First-principles data

According to r²SCAN, Ir4ZnAl3 (#229) has an E_compound − E_competing phases of 14 meV/atom and an electronic density of states at the Fermi level N(EF) of 0.14 per eV per atom.